First-principles data

## ZrO2 [Pca21], substitutional vanadium impurity at the zirconium site
r2SCAN with HSE06 band edges results
remark: this method missed its lab check on levels
ZPL energy for hole capture by the -1 charge state: 2.79 eV
reorganization energy for hole capture by the q = -1 defect: 1.00 eV
avg. phonon energy (h⁺ capture at q = -1): 57 meV
lower bound on the Huang–Rhys factor S for hole capture in charge state -1: 17.6
classical barrier height Eb for nonradiative h⁺ capture at q = -1: 0.80 eV
full width at half maximum of the emission band at 300 K for hole capture at charge -1: 0.63 eV

## zinc-blende InP [F-43m], Ba on In's site
DFT-HSE06 results
remark: a charge may not be stable; not checked against measurements
ZPL of the conduction-band-to-defect transition (initial charge state 0): 0.83 eV
Franck-Condon shift dFC for capture of an electron by a center of charge 0: 0.37 eV
mean energy of the phonons coupled to electron capture by a center of charge 0: 22 meV
classical barrier for electron capture by multiphonon emission at a center of charge 0: 0.14 eV
luminescence band maximum for radiative capture of an electron by the defect with charge 0: 0.45 eV
full width at half maximum of the emission band at 300 K for electron capture at charge 0: 0.34 eV

## c-BP, Ta_i defect
r2SCAN with HSE06 band edges results
remark: a lower state may be missing
ZPL energy for hole capture by the 0 charge state: 1.22 eV
reorganization energy for hole capture by the q = 0 defect: 0.08 eV
full width at half maximum of the emission band at 300 K for hole capture at charge 0: 0.15 eV

## alpha-Al2O3 [R-3c], Mn_Al defect
r2SCAN with HSE06 band edges results
remark: this method missed its lab check on levels
ZPL energy for hole capture by the -1 charge state: 4.26 eV
reorganization energy for hole capture by the q = -1 defect: 1.46 eV
avg. phonon energy (h⁺ capture at q = -1): 72 meV
lower bound on the Huang–Rhys factor S for hole capture in charge state -1: 20.2
classical barrier height Eb for nonradiative h⁺ capture at q = -1: 1.33 eV
full width at half maximum of the emission band at 300 K for hole capture at charge -1: 0.81 eV